Computed values

a learned potential, which relaxed it where DFT didn't run on MgNiIrH6 (F-43m) finished: MLIP-relaxed volume = 7.59 Å3/atom, E_form (relaxed and evaluated with an ML potential) = -0.090 eV per atom, ML-predicted energy above hull at the ML-relaxed geometry = 137 meV/atom
r²SCAN run on RbAlO2 (I-42d) finished: ion-clamped dielectric constant = 2.71, minimum optical vibrational frequency = 65 cm^-1, wavenumber of the highest vibrational mode at the Brillouin zone center with TO–LO splitting = 941 cm^-1, spectral width with ε′ < 0 between 770 and 1250 cm⁻¹ = 66 cm^-1
HSE run on LiLaTi2O6 (No. 146) finished: computed energy gap = 4.2 eV
r²SCAN run on calcium hexaboride (CaB6) (No. 221) finished: mass per unit volume = 2.46 g cm⁻³, energy relative to competing phases = -143 meV/atom, crystal binding energy relative to isolated atoms = 6.06 eV per atom, DOS(EF) = 0.02 per eV per atom [measured: density 2.45 g/cm³]
r²SCAN run on Na4CuAgSb2 (No. 12), temperature: 300, doping: 18 finished: conductivity effective mass mc* at an electron concentration of 10¹⁸ cm⁻³ and 300 K = 0.35 m_0, Fermi surface complexity factor at an electron concentration of 10¹⁸ cm⁻³ and 300 K = 1.2, (S²σ)_max for electron doping along the highest-PF axis (CRTA, τ = 10 fs, T = 300 K) = 11.3 μW/(cm K²), hole conductivity effective mass at p = 10¹⁸ cm⁻³ and 300 K = 0.55 m_0, Fermi surface complexity factor at a hole concentration of 10¹⁸ cm⁻³ and 300 K = 1.3, peak thermoelectric power factor (PF) for holes along the most favourable axis at 300 K with a constant relaxation time of 10 fs = 28.9 μW/(cm K²)
r²SCAN run on Sc3CuAl3Ge2 (No. 189) finished: E_form = -0.7 eV per atom
HSE run on MgZn5O6 (Cmmm) finished: computed energy gap = 3.0 eV
r²SCAN run on LiClF2 (No. 5) finished: net magnetic moment μ = 0.0 Bohr magnetons per atom
r2SCAN, of the electrons alone, at long wavelengths run on Bi4O7 (No. 19) finished: RI = 2.551, linear birefringence = 0.128
GGA-PBEsol run on Os2AgAu2Al3 (P4/mmm) finished: computed energy gap = 0.0 eV
r2SCAN+rVV10 run on Be(N3)Cl (No. 12) finished: static dielectric constant ε0 = 4
r²SCAN run on Pb2TiSnO6 (I4mm) finished: m*_DOS,e = 0.68 m_0, electron effective mass in the lightest direction = 0.65 m_0, effective electron mass mn* in the direction of largest mass = 0.96 m_0, splitting between the lowest and next conduction bands at the conduction band minimum = 0.22 eV, DOS effective mass md* for holes = 1.32 m_0, effective hole mass mh* along the direction of smallest mass = 0.58 m_0
r²SCAN run on V3Sn (Pm-3n) finished: largest atom-resolved magnetic moment = 1.51 Bohr magnetons, magnetisation μ0M = 0.00 T, absolute spin polarisation at the Fermi level = 0.0 %, energy of the lowest non-ferromagnetic order relative to the ferromagnetic state = -55 meV per magnetic atom
HSE run on Tl2Cu2ZrSe4 (No. 12) finished: computed minimum direct band gap = 0.77 eV
r2SCAN+rVV10 run on Li2PtH4 (I4/mmm) finished: atomic volume = 9 Å3/atom
HSE run on alpha-quartz-type gallium arsenate finished: net magnetic moment μ = 0.0 Bohr magnetons per atom
r²SCAN run on Pd2PtIn (No. 139) finished: net magnetic moment μ = 0.0 Bohr magnetons per atom
AMSET without the carriers' screening of phonons (r2SCAN's bands fitted to HSE06's, with spin-orbit coupling) run on LiAsSeS (No. 9) finished: AMSET-predicted Seebeck coefficient α at nh = 10¹⁹ cm⁻³ and T = 300 K = 365 μV/K, polar optical phonon scattering rate of holes in the pure crystal at 300 K = 59.9 per ps, POP share of the total hole scattering rate at 300 K (pure crystal) = 66 %
r²SCAN run on B2 ScPd finished: signed spin polarisation of the current (majority +, minority −) = 0.0 %, lowest plasma frequency ωp along any direction = 6.82 eV, free-carrier plasma frequency along the direction where it is highest = 6.82 eV, product of bulk resistivity and electron mean free path = 7.8 10⁻¹⁶ Ω m², ρλ along the best axis = 7.8 10⁻¹⁶ Ω m², ρλ figure of merit along the least favorable axis = 7.8 10⁻¹⁶ Ω m²
HSE run on Na7Lu3Ti2O12 (No. 3) finished: atomic volume = 12 Å3/atom
r²SCAN run on NpB6 (Pm-3m) finished: largest atom-resolved magnetic moment = 3.79 Bohr magnetons, magnetisation μ0M = 0.00 T, absolute spin polarisation at the Fermi level = 0.0 %, energy of the lowest non-ferromagnetic order relative to the ferromagnetic state = -252 meV per magnetic atom
an optimally tuned hybrid (PBE-based, with a spin-orbit correction) run on Cd3O2S (Cmc21) finished: computed lowest direct band gap minus fundamental band gap from the optimally tuned hybrid = 0.00 eV
HSE run on BiScO2Br2 (No. 51) finished: computed minimum direct band gap = 4.45 eV
r2SCAN+rVV10 run on ordered CaMn2As1.5P0.5 (No. 12) finished: net magnetic moment μ = 0.0 Bohr magnetons per atom